| crystal | case | theory | remark | C_Q(¹⁷O) [MHz] |
|---|---|---|---|---|
| InGaZnO4 (amorphous, low density, 5.53 g/cm³) | O atom (bonded to 3 In and 1 Ga; 3.66 Å from the defect) at interstitial H (charge +1; as a hydroxyl; nearest metals In at 2.6 Å, In at 2.6 Å, In at 2.7 Å, Ga at 2.8 Å and Ga at 2.8 Å) | LAK on r2SCAN geometries | such values missed their lab check; a learned potential made the glass; includes a lasting rearrangement of the glass | -1.61 |